{"formula": "Na3PtH5", "sg": "Imm2", "xc": "hybrid DFT (HSE06)", "calculated E_g^dir [eV]": 1.60}
{"formula": "Rb2NaAs7", "sg": "P1", "xc": "hybrid DFT (HSE06)", "calculated E_g^dir [eV]": 2.23}